DFT results

## Ba3Ga2O6 in #139, at p = 20 GPa
DFT (PBEsol) results
harmonic mean of the directional hole effective masses: 1.163 m₀